r²SCAN+rVV10 gives a Co-on-Pt substitution (Co_{Pt}) in Ba3PtAs4 in #12 (1-in-5 replacement) (remark: doubtful) a substitution energy of 1.0 eV. r²SCAN predicts that a Ca-on-Sr substitution (Ca_{Sr}) (next to 4 In and 3 Sn) in Sr2InSn in #11 (1-in-16 replacement) has a substitution energy of 0.1 eV. N12 gives a Ga-on-Cd substitution (Ga_{Cd}) in CdHg3Se4 in #121 (1-in-4 replacement) a substitution energy of 0.1 eV. HSE gives a Mo-on-Ta substitution (Mo_{Ta}) in Tl3TaS4 in #217 (1-in-4 replacement) (remark: doubtful: it includes the strain energy of another functional's geometry) a substitution energy of 2.5 eV. r²SCAN predicts that Sn substituting for Fe in FePt3 in P4/mmm (1 in 8) has a substitution energy of -0.2 eV. rev-vdW-DF2 gives an Ag-on-Cu substitution (Ag_{Cu}) in Cu2CdSnSe2Te2 in #42 (1-in-8 replacement) (remark: doubtful: it includes the strain energy of another functional's geometry) a substitution energy of 0.2 eV. SevenNet-l3i5 (machine-learned potential) predicts that a Mo-on-Mn substitution (Mo_{Mn}) in Mn2CoPtNi2Al2 in #115 (1-in-8 replacement) has a substitution energy of 1.0 eV. HSE predicts that an Ag-on-Cd substitution (Ag_{Cd}) in NaCuCdS2 in #156 (1-in-9 replacement) (remark: doubtful) has a substitution energy of 1.5 eV. PET-OMat-S+D3(BJ) (machine-learned potential) predicts that a Cl-on-S substitution (Cl_{S}) (site 2 of 4) in Hg3Zn4S7 in #119 (1-in-14 replacement) has a substitution energy of 0.1 eV. WC gives a Tl-on-In substitution (Tl_{In}) in SrPt4In in #216 (1-in-4 replacement) (remark: doubtful: it includes the strain energy of another functional's geometry) a substitution energy of 0.3 eV. r²SCAN+rVV10 gives Pt substituting for Ge in post-perovskite MgGeO3 in Cmcm (1 in 6) a substitution energy of 3.6 eV. GGA-PBEsol predicts that a Cd-on-Mg substitution (Cd_{Mg}) (next to 12 Mg) in Mg7Sb in #225 (1-in-28 replacement) has a substitution energy of -0.4 eV. GGA-PBEsol predicts that a Sb-on-Al substitution (Sb_{Al}) in 3C-aluminium nitride (1-in-27 replacement) has a substitution energy of 7.1 eV. SevenNet-0 (machine-learned potential) predicts that a Hf-on-Zr substitution (Hf_{Zr}) (site 2 of 2) in Zr2WMoS8 in #6 (1-in-8 replacement) (remark: doubtful: it includes the strain energy of another functional's geometry) has a substitution energy of -0.1 eV. r²SCAN+D3(BJ) gives a Zr-on-Ti substitution (Zr_{Ti}) in Ti2NbVO8 in #71 (1-in-8 replacement) (remark: doubtful: it includes the strain energy of another functional's geometry) a substitution energy of -0.8 eV. r²SCAN+D3(BJ) predicts that Br substituting for P in black P in Cmce (1 in 24) has a substitution energy of 2.2 eV.